Calculated properties

r²SCAN gives IrB3 (P63/mmc) an average partial charge on iridium by Bader partitioning of -0.04 e and an average partial charge on boron by Bader partitioning of 0.01 e.
r2SCAN+U predicts that VTaGaO₆ (P4₂nm, #102) has a volume per atom of 10.5 Å³/atom.
r2SCAN+rVV10 predicts that C₂₀H₁₈N₄O₄ (P1̄, #2) has an electron effective mass m* of 1.70 m₀.
r²SCAN gives Sn₂Pt₅Y (Immm, #71) a DOS at the Fermi level (SOC included) of 0.32 per eV per atom.
r²SCAN predicts that ScPt9Al2 (P4/mmm) has a density of states at the Fermi level of 0.63 per eV per atom.
r2SCAN+rVV10 shifted to the HSE06 gap gives Na₂GeBr₄ (Pbam, #55) an a-axis refractive index at 589 nm of 2.12, a refractive index at 589 nm for light polarized along b of 2.13 and a c-axis refractive index at 589 nm of 2.15.
r²SCAN gives SrNi3 (R-3m) (remark: metallic, and in good metals electrons carry most of the heat) a B/G of 2.15, a longitudinal wave speed c_L of 4.54 km/s, a transverse sound velocity of 2.43 km/s, an average elastic wave velocity v_m of 2.72 km/s, a T_D of 308 K and a minimum lattice thermal conductivity of 0.76 W/mK.
r²SCAN gives TiGa₅Y₃O₁₄ (P321, #150) an elastic stiffness constant C11 of 202 GPa, an elastic stiffness constant C12 of 132 GPa, an elastic stiffness constant C13 of 108 GPa, an elastic stiffness constant C33 of 318 GPa, an elastic stiffness constant C44 of 33.4 GPa and an elastic stiffness constant C14 of -10.1 GPa.
r2SCAN+U gives Pu₂LiNaBr₈ (P2/m, #10) a volume per atom of 33.0 Å³/atom.
r2SCAN+rVV10 gives CsAgOsBr6 (P312) an effective mass of holes in the a–b plane of 2.8 m₀.
r2SCAN+rVV10 predicts that NiSrSb (P6̄m2, #187) has an interband imaginary permittivity ε″ at 3 eV of 3.1 and an interband imaginary permittivity ε″ at 5 eV of 5.7.
r²SCAN gives AgPd2Se4 (Fd-3m) a ΔH_f of -0.27 eV/atom.
r²SCAN gives NiRhCuAl (F-43m) a n(Ni 3d) per atom summed over filled states of 9.0, an occupied Ni 3d band centre relative to E_F of -1.55 eV, a n(Rh 4d) per atom summed over filled states of 8.6, an occupied Rh 4d band centre relative to E_F of -2.66 eV, a n(Cu 3d) per atom summed over filled states of 9.7 and an occupied Cu 3d band centre relative to E_F of -2.62 eV.
r2SCAN+rVV10 gives Sc2SbTe (R-3m) an incompressibility of 70 GPa.
r2SCAN+U predicts that V₄CsSe₈O₂₄Cl (I4, #79) has a ΔH_f of -1.46 eV/atom.
r²SCAN gives AgPd2O4 (C2/m) an Ag 4d contribution to N(E_F) in states per eV per Ag atom of 0.066, a Pd 4d contribution to N(E_F) in states per eV per Pd atom of 0.69 and an O 2p contribution to N(E_F) in states per eV per O atom of 0.34.
r2SCAN+U gives NiV2O6 (C2/c) an electron mass 9° off the c-axis of 4.1 m₀, a m_n* at 9° to the bc-plane normal of 11 m₀ and an effective mass of electrons along the crystallographic b axis of 12 m₀.
r2SCAN+rVV10 gives ZnHg₄Te₅ (R3m, #160) a G of 14.5 GPa, a Young's modulus (Y) of 39.3 GPa, a Poisson's coefficient ν of 0.35, a density of 7.49 g/cc, a bulk modulus B of 44.5 GPa and a universal anisotropy index A^U of 1.1.
r²SCAN gives Pt₂DySi₂ (P4/nmm, #129) a volume per atom of 17.1 Å³/atom.
r2SCAN+rVV10 predicts that GaY₄I₅ (C2/m, #12) has an intensity reflection coefficient at 450 nm of 21 %, an intensity reflection coefficient at 550 nm of 22 %, an intensity reflection coefficient at 633 nm of 27 % and an intensity reflection coefficient at 650 nm of 28 %.
r²SCAN gives Cu₂PdMn (P4/mmm, #123) a bulk resistivity times mean free path along the axis where the product is largest of 17.5 ×10⁻¹⁶ Ω m² and a degree of transport spin polarisation of 41 %.
r2SCAN+rVV10 gives Cs3Ca2CdBr9 (P-3m1) an n-type DOS effective mass of 0.51 m₀, a N_C (300 K) of 9.3e+18 cm⁻³, an energy separation to the next conduction band of 1.45 eV, an effective mass of a hole (m*_h) of 1.8 m₀, a m*_DOS,h of 6.8 m₀ and an effective density of states in the valence band at 300 K of 4.5e+20 cm⁻³.
r²SCAN predicts that Be3WN4 (Pmn21) has an average partial charge on beryllium by Bader partitioning of 1.73 e, an average partial charge on tungsten by Bader partitioning of 2.56 e and an average partial charge on nitrogen by Bader partitioning of -1.94 e.
r2SCAN+rVV10 predicts that C12H32Cl2MgN4O6 (P-1) has a volume per atom of 8.9 Å³/atom.